- gahnite (ZnAl2O4), As_Al defect, on 1 of 16 sublattice sites: HSE06 (remark: doubtful: it includes the strain energy of another functional's geometry) substitution energy 7.34 eV